Within HSE06, Si on Hf's site next to interstitial O in HfZrO4 (Pc) (an ordered alloy) (remark: shallow levels aren't counted) is found to have a max. stable charge state of 2 e.
Within HSE06, a complex of Ga at a substitutional site and Te at a substitutional site in diamond cubic silicon (remark: shallow levels aren't counted) is found to have a max. stable charge state of 1 e and a lowest stable charge state q_min of 0 e.
A complex of C replacing Ga and Li replacing Ga in wurtzite gallium nitride was studied in HSE06 (remark: the host may rearrange around C_Ga–Li_Ga(+2); shallow levels aren't counted), where its max. stable charge state equals 2 e.
Within HSE06, a complex of B replacing C and O at an interstitial site in 4H-silicon carbide (P63mc) (remark: shallow levels aren't counted) is found to have a max. stable charge state of 2 e and a lowest stable charge state q_min of -1 e.
Within HSE06, Si replacing Al in wurtzite aluminum nitride (P63mc) (remark: shallow levels aren't counted) is found to have a max. stable charge state of 1 e and a lowest stable charge state q_min of -1 e.
A complex of Mg replacing Zn and a Zn-on-Ga antisite defect in IGZO (InGaZnO4) (P2/m) (an ordered alloy) was studied in HSE06 (remark: shallow levels aren't counted), where its max. stable charge state equals 0 e and its lowest stable charge state q_min equals -1 e.
Within HSE06, As on Te's site next to a vacancy of Te in zinc-blende CdTe (F-43m) (remark: shallow levels aren't counted) is found to have a max. stable charge state of 1 e.
A vacancy of As next to a vacancy of Ga in CuAu-I ordered InGaAs2 (P-4m2) (an ordered alloy) was studied in HSE06 (remark: shallow levels aren't counted), where its max. stable charge state equals 0 e and its lowest stable charge state q_min equals -2 e.